AgScS2 (space group R3m) was studied in r2SCAN+rVV10, where its crystal density equals 4.38 g cm⁻³, its energy above the convex hull of competing phases equals 10 meV atom⁻¹ and its cohesive energy per atom equals 4.81 eV atom⁻¹. The (11-21) surface of Nd2Cu3Zn3Ge3 (space group P-62m) was studied in r²SCAN, where its surface formation energy equals 1.07 J/m2. Within r²SCAN, MgZn2O3 (space group Imm2) (temperature: 300) is found to have a κ_L,c(300 K) from DFT (r2SCAN) + phonon BTE of 33.18 W/(m·K). CsB2C12 (space group P6/m) was studied in r2SCAN, Reuss's bound at 300 K, where its bulk modulus (Reuss bound) at 300 K calculated with r²SCAN equals 23.6 GPa. FeAl2N3 (space group I-4m2) was studied in r2SCAN, at 300 K with vibrations, where its r2SCAN volume at 300 K including vibrational effects equals 10.76 A^3/atom. Ba3Pb2Be4Ti4O17 (space group C2) was studied in r²SCAN, where its incompressibility equals 121 GPa. Within r²SCAN, TbZnSn (space group P63/mmc) is found to have an E_f of -0.70 eV atom⁻¹. indium(II) telluride (space group Fm-3m) was studied in r2SCAN, from the optical spectrum, where its ω_p,intra equals 6.64 eV.